formula	system	functional	remark	indium-115 quadrupolar coupling C_Q [MHz]	electric field gradient asymmetry parameter
amorphous InGaZnO4 (cooled at 270 K/ps)	In atom (bonded to 5 O; 3.51 Å from the defect) at an O vacancy (charge +2; the missing O was bonded to 2 In and 2 Zn; nearest metals In at 2.4 Å, Zn at 2.4 Å, In at 2.4 Å, Zn at 2.5 Å and Zn at 3.2 Å)	DFT (r2SCAN)	such values missed their lab check, which had only other elements; a learned potential made the glass	-327	0.81